DFT results

[r2SCAN+rVV10] vacuum-separated Hf0.5Zr0.5O2 (101) slab containing 8 cation planes and constructed from the non-centrosymmetric orthorhombic structure (space group Pca2_1), c as the polar axis, Hf layers alternating with Zr layers, each surface carrying 3 adsorbed H2O per 37 Å² (remark: not checked against measurements; it may have no barrier to the lower form; only metastable): average bond length of H2O coordinated to 1 cation on the negatively polarized surface = 2.31 angstrom, mean Bader charge on H2O bonded to 1 cation at the negative polar face = 0.01 e